Simulation summary

1. Ni₆PGaSn (P6̄): GGA-PBE calculated density 8.339 g/cm3, average distance from each atom to its closest neighbor 2.334 Å, a-axis length 6.380 Å, lattice parameter c 3.229 Å, avg. distance from Sn to its 9 NNs 2.604 Å, avg. distance from Ga to its 9 NNs 2.489 Å
2. Si₄GeC₃ (P4̄3m): GGA-PBE calculated density 3.571 g/cm3, average distance from each atom to its closest neighbor 2.004 Å, a-axis length 4.684 Å, avg. distance from Ge to its 4 NNs 2.216 Å, avg. distance from C to its 4 NNs 1.974 Å
3. TaMo₂WCN₃ (P3m1): GGA-PBE calculated density 12.11 g/cm3, average distance from each atom to its closest neighbor 2.173 Å, a-axis length 2.891 Å, lattice parameter c 11.57 Å, avg. distance from Mo to its 6 NNs 2.202 Å, avg. distance from W to its 6 NNs 2.150 Å
4. Ga₃AsP₂ (Cmc2₁): GGA-PBEsol calculated density 4.582 g/cm3, average distance from each atom to its closest neighbor 2.367 Å, a-axis length 3.886 Å, lattice constant b 20.17 Å, lattice parameter c 6.400 Å, avg. distance from P to its 4 NNs 2.362 Å
5. BaSrTiSnO₆ (I4̄): GGA-PBEsol calculated density 6.233 g/cm3, average distance from each atom to its closest neighbor 2.128 Å, a-axis length 5.676 Å, lattice parameter c 8.063 Å, avg. distance from Sr to its 12 NNs 2.843 Å, avg. distance from Ba to its 12 NNs 2.845 Å
6. ScInGa₂Al₄N₈ (I4mm): GGA-PBE calculated density 5.433 g/cm3, average distance from each atom to its closest neighbor 2.022 Å, a-axis length 4.306 Å, lattice parameter c 17.11 Å, avg. distance from Sc to its 6 NNs 2.193 Å, avg. distance from In to its 6 NNs 2.212 Å
7. Y4TiNi3O12 (P-1): GGA-PBE calculated density 5.779 g/cm3, average distance from each atom to its closest neighbor 2.024 Å, a-axis length 5.247 Å, lattice constant b 5.620 Å, lattice parameter c 7.518 Å, avg. distance from Ti to its 6 NNs 1.965 Å
8. CaPbSnHfO₆ (Pmm2): GGA-PBEsol calculated density 7.763 g/cm3, average distance from each atom to its closest neighbor 2.117 Å, a-axis length 5.735 Å, lattice constant b 5.746 Å, lattice parameter c 4.157 Å, avg. distance from Pb to its 8 NNs 2.742 Å
9. Cs₃CdPb₂F₉ (P3̄m1): r2SCAN meta-GGA calculated density 5.801 g/cm3, average distance from each atom to its closest neighbor 2.507 Å, a-axis length 6.662 Å, lattice parameter c 8.166 Å, avg. distance from Pb to its 6 NNs 2.417 Å, avg. distance from Cd to its 6 NNs 2.235 Å
10. Ag₃HgLi₁₂ (Pm3̄m): GGA-PBE calculated density 3.727 g/cm3, average distance from each atom to its closest neighbor 2.795 Å, a-axis length 6.469 Å, avg. distance from Hg to its 8 NNs 2.813 Å, avg. distance from Ag to its 8 NNs 2.797 Å
11. Sr₆MgCdIr₂O₁₂ (R32): DFT-LDA calculated density 7.096 g/cm3, average distance from each atom to its closest neighbor 2.141 Å, a-axis length 9.438 Å, lattice parameter c 11.28 Å, avg. distance from Cd to its 6 NNs 2.291 Å, avg. distance from Mg to its 6 NNs 2.153 Å
12. Mg2Sc2AlGaO8 (Pm): GGA-PBEsol calculated density 3.917 g/cm3, average distance from each atom to its closest neighbor 1.944 Å, a-axis length 5.666 Å, lattice constant b 3.270 Å, lattice parameter c 8.525 Å, lattice angle β of the conventional cell 102.8 degrees
13. Cs₄Pb₄Br₁₁Cl (Pm): GGA-PBEsol calculated density 5.190 g/cm3, average distance from each atom to its closest neighbor 3.076 Å, a-axis length 9.655 Å, lattice constant b 4.539 Å, lattice parameter c 16.61 Å, lattice angle β of the conventional cell 90.10 degrees
14. In3Al2GaS2Se4 (Cm): PBE+D3(BJ) calculated density 4.569 g/cm3, average distance from each atom to its closest neighbor 2.494 Å, a-axis length 16.42 Å, lattice constant b 3.819 Å, lattice parameter c 11.98 Å, lattice angle β of the conventional cell 124.9 degrees
15. CoNiAg2Cu4 (Pm): r2SCAN meta-GGA calculated density 9.439 g/cm3, average distance from each atom to its closest neighbor 2.536 Å, avg. distance from Co to its 12 NNs 2.638 Å, avg. distance from Ni to its 12 NNs 2.632 Å
16. PdPt₂Ni₃Ge₂Si (Pm): GGA-PBEsol calculated density 11.77 g/cm3, average distance from each atom to its closest neighbor 2.357 Å, a-axis length 6.217 Å, lattice constant b 3.487 Å, lattice parameter c 6.288 Å, lattice angle β of the conventional cell 118.9 degrees